Calculated properties

* MgZnTe2O8 (P2): HSE06@PBE calculated band gap 3.01 eV
* ordered Hf0.75Ti0.25S2, 2D form, under an in-plane biaxial strain of -1.5%: HISS calculated band gap 1.84 eV
* Mg2 S2 Te3 Zn3 (No. 160), [1-100] axis strained by -3%, remaining dimensions unchanged: DFT-PBEsol calculated band gap 0.53 eV
* In2TiTe3 (P21/m): DFT-HSE06 calculated band gap 0.00 eV
* Sb2 Te3, 2D form: GLLB-SC calculated band gap 1.26 eV
* Ca2Ta2O7 (Fd-3m), +1.6% uniaxial strain along [111]: DFT-r2SCAN calculated band gap 2.68 eV
* Ca1 O2 Zn1 (No. 11), at 2 gigapascals: DFT-HSE06 calculated band gap 3.70 eV
* Cl1 Cu2 I5 Na4 (No. 12): HSE12 calculated band gap 3.44 eV